DFT results

alpha-tin monoxide, nanosheet, 1 layer
functional: PBE+rVV10L
ionization potential: 5.44 eV
observed: SnO (P4/nmm): ionisation energy = 4.65 eV (film, p-type, measured in air, photoelectron spectroscopy in air)